Simulation summary

With ωB97X-D3(BJ), we obtain for gaseous ZrEt4 (name: tetraethylzirconium) a ZPE correction of 6.903 eV.
With ωB97X-D3(BJ), we obtain for gaseous RuCl2(CO)2⁻ (doublet, anion of: dicarbonyldichlororuthenium) a ZPE correction of 0.520 eV, a smallest harmonic wavenumber of 38 cm-1 and a largest harmonic wavenumber of 2107 cm-1.